Compound & Symmetry & System & Functional & Remark & Result \\
\hline
Ag3 N1 O3 Se1(10$\bar{1}$1) surface & R3c, No. 161 & terminated by a half-occupied layer of O, with O and Ag beneath, from the bulk band edges & HSE06 & - & valence band maximum below the vacuum level 6.39 eV \\
Na2PbI4 & Cmmm & Na vacancy, in the growth that favours it most & r2SCAN+rVV10 with HSE06 band edges & further charges may be stable & defect formation energy of the -1 charge state for E$_F$ at the valence band edge 2.17 eV \\